{"formula": "trigonal WSi3C4", "sg": "P3m1", "case": "+2.25% (0001) biaxial strain, out-of-plane dimension fixed", "xc": "GFN1-xTB (tight binding)", "density of states within about 0.4 eV of the Fermi energy [states/eV per atom]": 0.213}